We ran r2SCAN+U+rVV10 on triclinic BaMnSn<sub>2</sub>F<sub>8</sub> [#2] and found that its stiffness matrix element C<sub>45</sub> is 1.6 GPa, its stiffness matrix element C<sub>46</sub> is 0.5 GPa and its stiffness matrix element C<sub>56</sub> is 1.1 GPa.

We ran r2SCAN+rVV10 on triclinic C<sub>11</sub>H<sub>10</sub>N<sub>4</sub>O<sub>3</sub> [#2] and found that its stiffness matrix element C<sub>24</sub> is 11.7 GPa, its stiffness matrix element C<sub>25</sub> is 4.6 GPa, its stiffness matrix element C<sub>26</sub> is 7.8 GPa, its stiffness matrix element C<sub>34</sub> is 10.5 GPa, its stiffness matrix element C<sub>35</sub> is -1.9 GPa and its stiffness matrix element C<sub>36</sub> is 0.2 GPa.

We ran r²SCAN on tetragonal YMg<sub>4</sub>In<sub>2</sub> [#136] (remark: elastically unstable) and found that its stiffness matrix element C<sub>11</sub> is 42.9 GPa, its stiffness matrix element C<sub>12</sub> is 59.5 GPa, its stiffness matrix element C<sub>13</sub> is 38.7 GPa, its stiffness matrix element C<sub>33</sub> is 89.3 GPa, its stiffness matrix element C<sub>44</sub> is 30.6 GPa and its stiffness matrix element C<sub>66</sub> is 24.7 GPa.

When SnP15 [P-1] is calculated with r2SCAN+rVV10, the stiffness matrix element C<sub>11</sub> is 40.9 GPa, the stiffness matrix element C<sub>12</sub> is 17.1 GPa, the stiffness matrix element C<sub>13</sub> is 9.1 GPa, the stiffness matrix element C<sub>22</sub> is 148 GPa, the stiffness matrix element C<sub>23</sub> is 10.2 GPa and the stiffness matrix element C<sub>33</sub> is 35.4 GPa.